When bond scission in SiH₂Cl* yielding SiHCl* + H* on hexagonal MoSi₂(101̄1) terminated by Si atoms is calculated with harmonic transition-state theory on r2SCAN+rVV10//rev-vdW-DF2 (remark: the same calculation in rev-vdW-DF2 missed its lab check on barriers; a pose with a barely broken bond is lower; no saddle, as the path falls straight to the products), the log10 of the forward rate constant in s⁻¹ at 200 °C is 13.0, the log10 of the forward rate constant in s⁻¹ at 300 °C is 13.1 and the log10 of the forward rate constant in s⁻¹ at 400 °C is 13.1.
When Al at a Σ = 5 (001) twist boundary in fcc Cu (one solute atom per 0.64 nm²) is calculated with RPBE (remark: only its sign in r2SCAN was checked against measurements), the Rice-Wang embrittlement energy per solute atom, signed negative for embrittlers and positive for cohesion enhancers, solute at its lowest-energy site on either fracture surface is 0.13 eV.
When gaseous ReI5 (name: rhenium pentaiodide) is calculated with ωB97M-V//ωB97X-D3(BJ) (remark: not checked against measurements; a ground state's spin is unsure), the adiabatic IP (cation undergoes rearrangement) is 8.31 eV.
We ran optB88-vdW//rev-vdW-DF2 on detachment of acac from BH₂ in BH₂OC(CH₃)(CHC(CH₃)(O))* on Mo(110), with both fragments remaining adsorbed (acac: acetylacetonate) (remark: the same calculation in rev-vdW-DF2 missed its lab check) and found that its Ea from the adsorbed reactant is 0.49 eV and its transition-state level on the energy profile, with the gas-phase reactant as zero is -2.72 eV.
When N on O's site in amorphous In-Ga oxide (In:Ga = 2:1) (at an O site originally bonded to Ga at 1.92 Å, Ga at 1.93 Å, In at 2.12 Å, In at 2.17 Å) is calculated with HSE06 (relaxed in HSE06) (remark: a learned potential made the glass; not checked against measurements, and a related check on crystals missed; the RPA puts such levels lower in energy; one site in one model), the transition level ε(−/+) measured down from the CBM is 0.98 eV.
When an O atom (neighbours Ga at 1.84 Å (which has 4 O), Zn at 2.01 Å (4 O), In at 2.10 Å (5 O); 2.46 Å from the defect) at an O vacancy (charge +2; the missing O was bonded to 2 In and 1 Zn; nearest metals In at 2.2 Å, Zn at 2.4 Å, In at 2.4 Å, In at 3.1 Å and Zn at 3.2 Å) in amorphous multicomponent oxide with In, Ga and Zn cations in a mole ratio of 2:1:1 (1 eV broadening, energy scale calibrated to ZnO's measured peak) is calculated with LAK with a full core hole on r2SCAN geometries (remark: not checked against measurements; a learned potential made the glass), the maximum cross-section σ_max of the 1st of 3 O K-edge absorption peaks is 1.06 Mb, the maximum cross-section σ_max of O K-edge absorption peak 2 of 3 is 0.48 Mb and the O K-edge absorption cross section at the 3rd of 3 peaks is 0.40 Mb.
When a surface O atom (bonded to Si, and to Hf of the adsorbate; 0.4 Å below the adsorbate-free surface's top heavy atom) beside the adsorbed product of the step O-Hf(NEtMe)3* + H2O2 → O-Hf(NEtMe)2(OOH)* + HNEtMe (earlier: Hf(NEtMe)4 binds at O-H and loses NEtMe as HNEtMe) on α-cristobalite SiO2(101) with 4.9 single silanols per nm² (coverage 0.61 per nm²) is calculated with HSE06 ΔSCF on r2SCAN+rVV10 geometries (remark: its lab check passed, but had no case like this; the product may have lower forms), the oxygen 1s ionisation energy referred to the adsorbate-free surface's vacuum level after calibration against a single measured line is 536.29 eV and the O 1s core-level shift with respect to the substrate line is -1.66 eV.
When Ru(hfac)2(CO)2 adsorbed on Ru(0001) (hfac: hexafluoroacetylacetonate) is calculated with RPBE//rev-vdW-DF2 (remark: the same calculation in rev-vdW-DF2 missed its lab check), the adsorption energy, with more negative values meaning stronger binding is 1.03 eV and the formation energy w.r.t. Ru(s) + CH₄(g) + H₂O(g) + HF(g) + H₂(g) is 27.76 eV.
We ran GGA-PBEsol on polar orthorhombic (Pca21) ZrO2 with Y on 6.25% of the cation sites and Ta on 6.25% of the cation sites (clamped to the polar phase's (001) plane at -2% biaxial strain, in its own lowest orientation, one quasi-random Zr28Y2Ta2O64 cell) (remark: not checked against measurements) and found that its ΔE relative to the polar Pca2_1 film is -21.9 meV per formula unit.
We ran r²SCAN on AlN (wurtzite), La content 16.7% of cation sites ((0001) film at -1% biaxial strain, one quasi-random Al40La8N48 cell, single domain) (remark: the same calculation in r2SCAN+rVV10 missed its lab check) and found that its piezoelectric modulus d33,f of a laterally clamped film along the surface normal is 2.99 pm/V.
When an O atom (neighbours Zn at 1.88 Å (which has 4 O), Ga at 1.93 Å (5 O), Zn at 1.93 Å (4 O)) in melt-quenched amorphous InGaZnO₄ (quench rate 3 K/ps) (defect-free, quenched sample 3) is calculated with LAK ΔSCF on r2SCAN geometries (remark: not checked against measurements; a learned potential made the glass), the O 1s core-level binding energy shift relative to the O average in the defect-free film is -0.45 eV.
When gaseous Ge(dmamp)2 (name: bis(1-dimethylamino-2-methyl-2-propoxo)germanium) is calculated with ωB97M-V without VV10//ωB97X-D3(BJ), the dipole moment is 0.96 D.
When the SnCl₂(OAc)⁻/SnCl₃(OAc) DEA channel (gas phase, Cl atom loss with anion rearrangement) is calculated with r2SCAN-D4//ωB97X-D3(BJ) (remark: not checked against measurements), the reaction threshold energy from thermochemistry at 0 K is -0.21 eV.
When the aqueous conversion of [Co(SO4)(H2O)5]⁺ (octahedral, singlet, ligand bound by 1 sulfuryl O) to [Co(SO4)(H2O)4]⁺ (octahedral, singlet, ligand bound by 2 sulfuryl O) (balanced by liquid water; ligand, in any protonation state: sulfate) is calculated with LC-ωPBE-D3(BJ)/SMD//B3LYP-D4 with no outer waters (remark: not checked against measurements), the standard ΔG at 25 °C is -3.2 kJ/mol.
We ran rev-vdW-DF2//r2SCAN+rVV10 on AlEt3 adsorbed on bare Si(100), with buckled dimers (p(2×2)) (coverage 0.85 per nm², reacted: split into AlC4H10 (on Si) and C2H5 (on Si), 1 Al-C bond opened) (remark: the same calculation in r2SCAN+rVV10 missed its lab check; counts from the monomer, though the vapour can be largely dimers; other products may be lower) and found that its E_ads for reactive adsorption from the gas phase (negative if exothermic) is -3.01 eV.
When one H2 molecule in amorphous SiCN:H with a hydrogen content of 21 at.% (simulation cell Si₄₆N₃₂C₂₆H₂₈) (at one cell's lowest site, centred 2.6 Å from the nearest atom of the undisturbed glass, closest contact H to H 2.51 Å) is calculated with r2SCAN+rVV10 (remark: not checked against measurements; the glass is a bond-switching model; for the intact gas, which may also react with the glass), the incorporation energy E_inc (free-gas reference, negative means bound) is -0.16 eV and the zero-point correction to the dissolution energy is 0.07 eV.
When the reaction Cu(hfac)* → Cu* + hfac* on Al-terminated θ-CuAl2(001) (hfac: hexafluoroacetylacetonate) is calculated with harmonic transition-state theory on RPBE//rev-vdW-DF2 (remark: the surface itself rearranges; an earlier saddle may be higher), the log10 of the forward rate constant in s⁻¹ at 200 °C is 8.4, the log10 of the forward rate constant in s⁻¹ at 300 °C is 9.0, the log10 of the forward rate constant in s⁻¹ at 400 °C is 9.4 and the log10 of the reverse rate constant in s⁻¹ at 300 °C, per site at unit coverages is 7.9.
When the reaction [C2H3O2]* + MoO2Cl2 → Cl* + [C2H3O2]MoO2Cl* at a full inhibitor layer of acetic acid (bound by AcOH + OH* → C2H3O2* + H2O; 4.1 per nm²), less one molecule per cell, on amorphous TiO2 with 4.1 OH per nm² (1.46 nm² cell, gas at 10 Pa) is calculated with transition-state theory on rev-vdW-DF2//r2SCAN+rVV10 (remark: not checked against measurements; from a constrained structure, not a true saddle; one patch of a glass that a learned potential made; the product can fall back, so it assumes a further step that takes 1 s; with estimated vibrations), the log10 of net reaction events per site per second at 250 °C, disregarding competing reactions is -9.5, the log10 of net reaction events per site per second at 400 °C, disregarding competing reactions is -10.5 and the log10 of net reaction events per site per second at 550 °C, disregarding competing reactions is -11.1.
We ran optB88-vdW//r2SCAN+rVV10 on H2 adsorbed on HfO₂ (amorphous, 6.7 OH/nm²) with the adsorbate from Ru(dmbd)(CO)₃ → Ru(dmbd)(CO)₂* + CO (1.19 nm² cell) (remark: not checked against measurements; one patch of a glass that a learned potential made; the precursor's own reaction is doubtful) and found that its energy change on adsorption of the intact molecule (negative if bound) is -0.10 eV.
We ran r²SCAN on a Zn atom (bonded to 5 O; 3.35 Å from the defect) at interstitial H (charge -1; as H on metal; nearest metals Zn at 1.7 Å, In at 1.9 Å, In at 2.8 Å, Zn at 3.0 Å and Zn at 3.2 Å) in amorphous In-Ga-Zn oxide (In:Ga:Zn = 3:1:2) (remark: such values missed their lab check; a learned potential made the glass; usually not the lowest form at this charge; includes a lasting rearrangement of the glass) and found that its ⁶⁷Zn quadrupolar coupling constant C_Q is 25.8 MHz and its η (EFG) is 0.53.
When a single Si atom adsorbed on a suspended 2H-MoSe₂ monolayer is calculated with dielectric-dependent range-separated hybrid r2SCAN (remark: such values missed their lab check), the transition level ε(+/2+) measured from the VBM is 0.59 eV, the transition level ε(+/2+) measured down from the CBM is 1.85 eV and the (+2/+1) charge transition level relative to the vacuum level is -5.40 eV.
When the gas-phase dissociative electron attachment e⁻ + Ru(C2Me2)(CO)4 → Ru(C2Me2)(CO)3⁻ + CO (C2Me2: 2-butyne) is calculated with B2GP-PLYP-D3(BJ)//ωB97X-D3(BJ) (remark: not checked against measurements), the reaction threshold energy from thermochemistry at 0 K is -0.43 eV.
We ran transition-state theory on PBE0-D3(BJ) on r2SCAN+rVV10 geometries on one HF molecule in methylated silica glass (SiCOH) with equal numbers of methyl groups and Si atoms (simulation cell Si₂₂C₂₂O₃₃H₆₆) (remark: not checked against measurements; the glass is a bond-switching model; uncertain by an order of magnitude or more; a real film may be far more permeable; in some cells a lower path may be missing, or one of the path's saddles is unconfirmed, so the barrier may be too low, or the top is approximate, as no saddle converged) and found that its log10 of the permeation coefficient in mol/(m·s·Pa) (low-pressure limit, 200 °C, median of 5 cells) is -14.1 and its log10 of the permeation coefficient in mol/(m·s·Pa) (low-pressure limit, 400 °C, median of 5 cells) is -14.3.
When the gas-phase dissociation PtOF → PtO + F is calculated with PBE0-D3(BJ)//ωB97X-D3(BJ) (remark: not checked against measurements; a ground state's spin is unsure), the dissociation energy at 0 K is 3.90 eV.
We ran GGA-PBEsol on tetragonal Ga₃Nb₅ in I4/mcm, #140 (r2SCAN structure) and found that its resistivity–mean free path product for transport along a, constant-λ approximation is 31.4 ×10⁻¹⁶ Ω m², its ρλ along the c axis at constant λ is 13.5 ×10⁻¹⁶ Ω m² and its ρλ (constant λ, from direction-averaged σ) is 21.7 ×10⁻¹⁶ Ω m².
We ran r2SCAN+rVV10 on Li adatom on free-standing 1L 1H-WSe₂ with one top-face Se atom exchanged for O (where it lands from below) (remark: the spin state depends on the k-mesh) and found that its local magnetic moment on the Li atom from Hirshfeld partitioning is 0.00 Bohr magnetons and its total spin moment of the cell is 1 Bohr magnetons.
When the reaction HBr(g) → HBr(surface, split or whole) on initially bare (110)-oriented InP after a surface uptake of 6.1 × 10¹⁴ HBr/cm² (1.47 nm² cell) is calculated with (RPA+rSE)@PBEsol//r2SCAN+rVV10 (remark: r2SCAN+rVV10 missed its lab check on metals; a rebuilt layer, which a real surface needn't reach), the mean ΔE_rxn from zero up to this coverage is -1.47 eV.
When an O vacancy near the interface of amorphous Al2O3 on amorphous InGaZn4O7 (0.2 Å into the amorphous InGaZn4O7 from interface 2) is calculated with HISS (remark: one site in one model; a metastable level in HSE06; the glass itself may hold the carrier; a lower structure may be missing; the same calculation in HSE06 missed its lab check), the (+2/+1) charge transition level above the VBM of amorphous InGaZn₄O₇ is 3.37 eV.
When AlN (wurtzite), B content 8.33% of cation sites ((0001) film at 0% biaxial strain, one quasi-random Al44B4N48 cell, uniform polarization reversal through the layered hexagonal structure) is calculated with LDA (remark: not checked against measurements), the energy barrier to polarisation reversal, ΔEb is 385.6 meV per formula unit and the energy of the switched state relative to the initial state, with the dopant sites unchanged is 0.0 meV per formula unit.
We ran RPBE on the jump of one solute W atom into a neighboring Au vacancy in Au in Fm-3m (2.92 Å jump with fractional vector 0, 0.5, 0.5) (remark: not checked against measurements; sensitive to the k-points; not relaxed in its magnetic state; may depend on the cell's size) and found that its energy barrier Eb is 1.15 eV.
When the second transition state in the aqueous cleavage of the Si-O bond of Si(OSiH3)2(OH)-OSiH3 (a cluster model of SiO2) by OH⁻ with N(CH3)4⁺ (3 further explicit waters, etchant at 1 mol/L, its parts already together, associative path; at this point: Si-O breaks) is calculated with B3LYP-D4/C-PCM, the length of the Si–O bond to the leaving group is 2.329 Å and the magnitude of the imaginary vibrational frequency is 162 cm^-1.
We ran RPBE on rescaled r2SCAN geometries on a free-standing 1.91 nm thick (100) film of TiN in Fm-3m (9 atomic layers, 300 K, current along [011]) (remark: not checked against measurements) and found that its Sharvin conductance per unit width with EF shifted by -0.2 eV is 26.4 G₀/nm, its Sharvin conductance per unit width with EF shifted by -0.1 eV is 28.3 G₀/nm, its Sharvin conductance per unit width with EF shifted by +0.1 eV is 30.0 G₀/nm and its Sharvin conductance per unit width with EF shifted by +0.2 eV is 31.7 G₀/nm.